{"compound": "ScAlO3", "space_group": "R-3", "method": "PBE", "calculated minimum vertical gap between the valence and conduction bands [eV]": 4.54}
{"compound": "cubic potassium sodium copper chloride (K2NaCuCl6)", "space_group": "Fm-3m, No. 225", "method": "r2SCAN+rVV10", "E_form [eV atom⁻¹]": -1.58}
{"compound": "cubic VTeI", "space_group": "F-43m, No. 216", "method": "r²SCAN", "net magnetic moment μ [μ_B/atom]": 0.67}
{"compound": "tetragonal potassium magnesium chromium fluoride (K2MgCrF6)", "space_group": "P4/mmm, No. 123", "method": "r2SCAN+U", "ρ_calc [g/cm3]": 3.28, "E_compound − E_competing phases [meV/atom]": 37}